| formula | system | functional | remark | bond dissociation energy at 0 K [eV] |
|---|---|---|---|---|
| the gas-phase dissociation Ti(OEt) → Ti + OEt | - | PBE0-D3(BJ)//ωB97X-D3(BJ) | not checked against measurements; a ground state's spin is unsure; a structure keeps a stray imaginary mode | 4.10 |
| gas-phase dissociation SiF2(OSiMe3) → SiF(OSiMe3) + F | - | B2GP-PLYP-D3(BJ)//ωB97X-D3(BJ) | not checked against measurements | 4.59 |
| gas-phase dissociation ZnCl2(NMe3) → ZnCl2 + NMe3 | - | ωB97M-V//ωB97X-D3(BJ) | not checked against measurements | 1.06 |
| the gas-phase dissociation Ir(iPr-amd)(CO)2 → Ir(iPr-amd)(CO) + CO | iPr-amd: N,N'-diisopropylacetamidinato | PBE0-D3(BJ)//ωB97X-D3(BJ) | not checked against measurements | 3.03 |